r2SCAN gives anti-CdI2-type dititanium oxide an a-axis plasma energy of 3.2 eV and a plasma energy along the c axis of 4.8 eV. r2SCAN predicts that TmPt2Si (space group Pnma) has a plasma energy ħω_p of 3.0 eV, a ⟨v_F²⟩^(1/2) of 0.41 ×10⁶ m/s, a density of states at the Fermi level for both spins of 0.35 per eV per atom, an electron-phonon interaction constant λel-ph of 0.42, a transport electron-phonon coupling constant of 0.43 and a median phonon energy weighted by α_tr²F(ω)/ω of 10 meV.